Computed values

formula, space group, functional, result
Ir2Mo3O12, R-3c, r²SCAN, calculated band gap 1.62 eV
KLaMgTeO6, I-4, r²SCAN, formation energy -2.40 eV per atom